* Cu5W (No. 189), constrained to the WRu5 lattice: DFT-PBEsol bulk resistivity at room temperature 39.7 uOhm cm
* MnPb (No. 198): HISS calculated band-gap energy 0.00 eV